| Formula | Symmetry | Functional | N(E_F) [per eV per atom] |
|---|---|---|---|
| monoclinic BCu2S3 | #9 | r²SCAN | 0.53 |
| hexagonal CSeTi2 | #194 | r²SCAN | 0.28 |
| NbVSi4 | P2 | r²SCAN | 0.44 |
| trigonal Ag2Br9Cs3Pu | #164 | r2SCAN+U | 0.36 |
| orthorhombic Ga2MnSc8 | #71 | r²SCAN | 0.56 |
| rhombohedral BiS2Zr | #166 | r²SCAN | 0.48 |
| rhombohedral CaGa4Ir2Ru | #166 | r²SCAN | 0.36 |
| Ni15GeSi4 | P4/mmm | r²SCAN | 0.48 |